Calculated properties

transition-state theory on ωB97M-V//r2SCAN+rVV10 run on β-Si3N4(0001) surface with 6.0 NH2 and 6.0 NH groups per nm², etch step (*N)2(*NH)SiF + HF(g) → (*N)2SiF2···*NH2 (HF adding across the Si-N back bond (to *NH), with a neighbouring group of the surface as the proton's relay), 1.50 nm² slab cell (remark: r2SCAN+rVV10 missed its lab check on barriers; a higher saddle may lie on the way; other bonds change too) finished: log10 of the rate of crossing the barrier in s⁻¹ (from the gas at 1 Torr, per free site, 250 °C) = -5.9, log10 of the rate of crossing the barrier in s⁻¹ (from the gas at 1 Torr, per free site, 600 °C) = -2.8, log10 of the rate constant of crossing the barrier in s⁻¹ (from the adsorbed state, 25 °C) = -12.2, log10 of the rate constant of crossing the barrier in s⁻¹ (from the adsorbed state, 250 °C) = -1.9, log10 of the rate constant of crossing the barrier in s⁻¹ (from the adsorbed state, 600 °C) = 3.6
HSE06 on r2SCAN+rVV10 geometries run on SnSSe (S-Sn-Se upward) on HfSe2, AbC AcB stacked heterobilayer, sites labeled bottom to top, uppercase for anions and lowercase for cations, strained to the same lattice parameter (remark: not checked against measurements) finished: calculated band gap = 0.88 eV
HSE06 on r2SCAN geometries run on amorphous ternary oxide containing indium and zinc in a mole ratio of 1 to 1, In atom (bonded to 5 O; to 6 O without the defect; 2.85 Å from the defect) at an O vacancy holding two H (charge 0; as two H on metals; the missing O was bonded to 3 In and 1 Zn; nearest metals Zn at 1.9 Å, In at 2.1 Å, In at 2.2 Å, In at 2.8 Å and In at 3.0 Å) (remark: such values missed their lab check, which had only other elements; a learned potential made the glass) finished: quadrupole coupling C_Q of ¹¹⁵In = 148 MHz
r2SCAN+rVV10 run on Si(100)-(2×1) with one OH and one H coadsorbed on each dimer in a non-alternating arrangement along the row, C atom (in a molecule with no bond to the surface; bonded to 2 N) of intact adsorbed 1,3-dimethylimidazol-2-ylidene, adsorbate coverage of 0.85 per nm² (remark: the surface is metastable, as it has a lower form; at best metastable, as a reacted form is lower) finished: bond length C-N = 1.36 Å, height above the adsorbate-free surface's top heavy atom = 1.9 Å